First-principles data

Calculations on RbMn2O3 (space group C2221) with r²SCAN+U yield a maximum on-site magnetic moment of 3.95 Bohr magnetons, a magnetization of 0.00 T and an energy advantage of parallel spin alignment over the best alternative arrangement of -48 meV per magnetic atom.
With PBE, we obtain for Na2S2O7 (space group C2) a net magnetic moment μ of 0.0 μ_B/atom.
With r²SCAN, we obtain for KTaN2 (space group P4/nmm) a crystallographic density D_x of 6.08 g/cm^3, a signed distance to the hull of all other phases (positive above) of 103 meV atom⁻¹ and an E_coh of 5.61 eV/atom.
Calculations on BeIn2S4 (space group I-4) with TASK yield a calculated smallest vertical gap minus fundamental gap at the TASK level of 0.00 eV.
With DD-RSH-CAM with spin-orbit coupling, we obtain for Al2MgSe4 (space group R-3m) a calculated energy gap of 2.6 eV.
With r²SCAN, we obtain for ScSi2Zn2 (space group I4/mmm) (spin-restricted) a volume per atom of 16 Å^3/atom.
Calculations on beta-ITe with optB86b-vdW yield an enthalpy of formation of -0.1 eV/atom. When ITe (α, P-1) is measured, the formation enthalpy is -0.0412 eV/atom (298.15 K, vapour pressure).
With r²SCAN, we obtain for LiO6OsW (space group Cmmm) an enthalpy of formation of -1.8 eV/atom.
With r²SCAN, we obtain for Cu4KO12P3 (space group P-1) a crystallographic density D_x of 4.04 g/cm^3, a signed distance to the hull of all other phases (positive above) of 1 meV atom⁻¹ and an E_coh of 4.82 eV/atom.
Calculations on Lu2H2TeSe (space group P3m1) with vdW-DF-cx yield an enthalpy of formation of -1.2 eV/atom.
Calculations on B3CoW4 (space group I4/mcm) with r²SCAN yield a crystallographic density D_x of 15.58 g/cm^3, a signed distance to the hull of all other phases (positive above) of 48 meV atom⁻¹, an E_coh of 7.22 eV/atom and a N(E_F) of 0.36 per eV per atom.
Calculations on PtSnSe (space group Pca21) with r²SCAN yield an enthalpy of formation of -0.6 eV/atom.
Calculations on CsCuI3 (space group I4/mmm) with r²SCAN yield a crystallographic density D_x of 4.88 g/cm^3, a signed distance to the hull of all other phases (positive above) of 3 meV atom⁻¹ and an E_coh of 2.49 eV/atom.
Calculations on BeNaP (space group P-6m2) with r²SCAN+rVV10 yield a net magnetic moment μ of 0.0 μ_B/atom.
With r²SCAN+rVV10, we obtain for triclinic CrF3Na a maximum on-site magnetic moment of 3.07 Bohr magnetons, a magnetization of 0.00 T and an energy advantage of parallel spin alignment over the best alternative arrangement of -1 meV per magnetic atom.
Calculations on ZrCuAl2 (space group Cmcm) with r²SCAN yield a net magnetic moment μ of 0.0 μ_B/atom.
Calculations on rutile-type CaCl2 with PBE yield a crystallographic density D_x of 2.11 g/cm^3, a signed distance to the hull of all other phases (positive above) of -241 meV atom⁻¹ and an E_coh of 4.04 eV/atom. When CaCl2 (Pnnm) is measured, the density is 2.15 g/cm³ (given as specific gravity) and the cohesive energy is 4.17 eV per atom (heats of formation).
Calculations on Sr14Al8Ge3 (space group R-3) with r²SCAN yield an enthalpy of formation of -0.4 eV/atom.
With r²SCAN+rVV10, we obtain for BrClFTi (space group P42mc) a volume per atom of 22 Å^3/atom.
Calculations on Cs2SF6 (space group Fm-3m) with r²SCAN yield a net magnetic moment μ of 0.0 μ_B/atom.
With r²SCAN, we obtain for BaCdH4 (space group I-42m) a calculated energy gap of 3.5 eV.
With r²SCAN, we obtain for AsOs2SbTe2 (space group P-1) a shear modulus of 92.4 GPa and an E of 225 GPa.
With r²SCAN+U, we obtain for ZnMo2O4 (space group Fd-3m) a net magnetic moment μ of 0.0 μ_B/atom.
With DD-r²SCANH with spin-orbit coupling, we obtain for CsRbF2 (space group R-3m) a difference between the lowest direct and fundamental band gaps (E_dir − E_g) in DD-r2SCANH of 0.34 eV.